compound	symmetry	case	functional	C$_{Q}$(²⁵Mg) [MHz]	net spin within the atom's Voronoi cell [electrons]
MgO	Fm-3m	S on O's site, charge +1, spin 1/2, about D2h symmetry, nucleus: Mg with 5 O at 1.94 to 2.14 Å and 1 S at 2.32 Å, 2.32 Å from the atom with the most spin, mean of 4 alike	DD-PBE0 on HSE06 geometries	-4.89	0.012